Simulation summary

AgBa2O2Cl2 (I4/mmm) by r²SCAN → principal component of the electric field gradient at the oxygen site 14.4 ×10²¹ V/m², oxygen electric field gradient (EFG) asymmetry parameter 0.10, size of the O NMR quadrupolar coupling CQ 8.90 MHz, highest O NQR frequency 2.66 MHz, principal component of the electric field gradient at the chlorine site 0.27 ×10²¹ V/m², chlorine electric field gradient (EFG) asymmetry parameter 0.00
ThRhSi3 (I4mm) by r²SCAN → principal component of the electric field gradient at the thorium site 5.94 ×10²¹ V/m², thorium electric field gradient (EFG) asymmetry parameter 0.00, size of the Th NMR quadrupolar coupling CQ 447 MHz, highest Th NQR frequency 134 MHz, principal component of the electric field gradient at the rhodium site -1.32 ×10²¹ V/m², rhodium electric field gradient (EFG) asymmetry parameter 0.00
C17H15N7O (P-1) by r²SCAN+rVV10 → principal component of the electric field gradient at the oxygen site -15.2 ×10²¹ V/m², oxygen electric field gradient (EFG) asymmetry parameter 0.26, size of the O NMR quadrupolar coupling CQ 9.41 MHz, highest O NQR frequency 2.78 MHz
FeZn3 (Pm-3m) by r²SCAN → principal component of the electric field gradient at the iron site 0.00 ×10²¹ V/m², principal component of the electric field gradient at the zinc site 4.04 ×10²¹ V/m², zinc electric field gradient (EFG) asymmetry parameter 0.00, size of the Zn NMR quadrupolar coupling CQ 11.9 MHz, highest Zn NQR frequency 3.58 MHz
Zr2I3Cl3 (Amm2) by r²SCAN+rVV10 → principal component of the electric field gradient at the zirconium site -12.5 ×10²¹ V/m², zirconium electric field gradient (EFG) asymmetry parameter 0.19, size of the Zr NMR quadrupolar coupling CQ 53.4 MHz, highest Zr NQR frequency 15.9 MHz
TiZr2Te4 (C2/m) by r²SCAN+rVV10 → principal component of the electric field gradient at the zirconium site -4.77 ×10²¹ V/m², zirconium electric field gradient (EFG) asymmetry parameter 0.01, size of the Zr NMR quadrupolar coupling CQ 20.3 MHz, highest Zr NQR frequency 6.09 MHz, principal component of the electric field gradient at the titanium site -2.84 ×10²¹ V/m², titanium electric field gradient (EFG) asymmetry parameter 0.36
SnRbP2S7 (C2) by r²SCAN+rVV10 → principal component of the electric field gradient at the rubidium site 2.66 ×10²¹ V/m², rubidium electric field gradient (EFG) asymmetry parameter 0.76, size of the Rb NMR quadrupolar coupling CQ 8.60 MHz, highest Rb NQR frequency 4.70 MHz, principal component of the electric field gradient at the tin site -3.19 ×10²¹ V/m², tin electric field gradient (EFG) asymmetry parameter 0.44
monoclinic silver rhodanide by r²SCAN → principal component of the electric field gradient at the silver site -17.1 ×10²¹ V/m², silver electric field gradient (EFG) asymmetry parameter 0.36, principal component of the electric field gradient at the carbon site -2.91 ×10²¹ V/m², carbon electric field gradient (EFG) asymmetry parameter 0.04, principal component of the electric field gradient at the nitrogen site -3.39 ×10²¹ V/m², nitrogen electric field gradient (EFG) asymmetry parameter 0.36
Zn3IrSc3Ge2 (P-62m) by r²SCAN → principal component of the electric field gradient at the scandium site 1.33 ×10²¹ V/m², scandium electric field gradient (EFG) asymmetry parameter 0.69, size of the Sc NMR quadrupolar coupling CQ 7.08 MHz, highest Sc NQR frequency 1.44 MHz, principal component of the electric field gradient at the zinc site -3.79 ×10²¹ V/m², zinc electric field gradient (EFG) asymmetry parameter 0.76
Ca2SbF (Cmce) by r²SCAN+rVV10 → principal component of the electric field gradient at the antimony site -4.35 ×10²¹ V/m², antimony electric field gradient (EFG) asymmetry parameter 0.25, size of the Sb NMR quadrupolar coupling CQ 57.1 MHz, highest Sb NQR frequency 16.9 MHz, principal component of the electric field gradient at the fluorine site -1.02 ×10²¹ V/m², fluorine electric field gradient (EFG) asymmetry parameter 0.91
ZrPbLi2F8 (I-4) by r²SCAN → principal component of the electric field gradient at the lead site -2.85 ×10²¹ V/m², lead electric field gradient (EFG) asymmetry parameter 0.00, principal component of the electric field gradient at the zirconium site 0.32 ×10²¹ V/m², zirconium electric field gradient (EFG) asymmetry parameter 0.00, size of the Zr NMR quadrupolar coupling CQ 1.37 MHz, highest Zr NQR frequency 0.411 MHz
CaMo5O8 (P21/c) by r²SCAN+U → principal component of the electric field gradient at the calcium site 1.06 ×10²¹ V/m², calcium electric field gradient (EFG) asymmetry parameter 0.73, size of the Ca NMR quadrupolar coupling CQ 1.04 MHz, highest Ca NQR frequency 0.211 MHz